First-principles data

Formula; Space group; Case; Theory; Remark; Result
BiAu₂CuSe₄; I-42m, No. 121; -; optB88-vdW; -; density of states within about 0.4 eV of the Fermi energy 0.614 states/eV per atom
InZn₂Ni₆Sc₃; Immm, No. 71; -; DFT (PBEsol); doubtful: the average over energy may be far from the value at the Fermi level itself, and can even change the other way; density of states within about 0.4 eV of the Fermi energy 0.669 states/eV per atom
TaSi₅Mo₂Ru₄; I4/mmm, No. 139; -; r2SCAN+SOC; -; density of states within about 0.4 eV of the Fermi energy 0.451 states/eV per atom
Cu₈PtNi; P4/m, No. 83; -; r2SCAN meta-GGA; -; "density of states within about 0.4 eV of the Fermi energy 0.436 states/eV per atom; maximum zone-centre vibrational frequency of the computational cell 250.0 cm⁻¹; mixing energy relative to PtCu₄ and NiCu₄ in the I4/m structure 4.615 meV/atom"
Ru₃VO₈; Immm, No. 71; -; HSE12s+SOC; -; density of states within about 0.4 eV of the Fermi energy 0.207 states/eV per atom
Cu₆Sc₃In₂Mg; Immm, No. 71; -; DFT (PBEsol); -; "density of states within about 0.4 eV of the Fermi energy 0.477 states/eV per atom; GH 47.21 GPa; aggregate Young's modulus Y (VRH) 122.8 GPa; maximum zone-centre vibrational frequency of the computational cell 290.6 cm⁻¹; mixing energy relative to MgScCu₂ and InScCu₂ in the Fm-3m structure 3.367 meV/atom; Poisson's ratio νH in the Hill approximation 0.301"
vanadium digermanide (VGe₂); P6₂22, No. 180; -; DFT (PBEsol); -; density of states within about 0.4 eV of the Fermi energy 0.524 states/eV per atom
niobium(IV) oxide (NbO₂); P6₃/mmc, No. 194; -; rVV10; -; density of states within about 0.4 eV of the Fermi energy 0.695 states/eV per atom
AlIn₃PNSb₂; Pm, No. 6; -; optB88-vdW; -; density of states within about 0.4 eV of the Fermi energy 0.142 states/eV per atom
Al₂TiSr₃O₉; P-3m1, No. 164; -1% biaxial strain in the (0001) plane; vdW-DF-cx; -; density of states within about 0.4 eV of the Fermi energy 0.557 states/eV per atom
SnHgCu₂Se₃Te; Cm, No. 8; -; PBEsol+D3(BJ); -; density of states within about 0.4 eV of the Fermi energy 0.165 states/eV per atom
Cu₂SO; Fmmm, No. 69; -; DFT (PBEsol); -; "density of states within about 0.4 eV of the Fermi energy 0.463 states/eV per atom; maximum zone-centre vibrational frequency of the computational cell 444.4 cm⁻¹"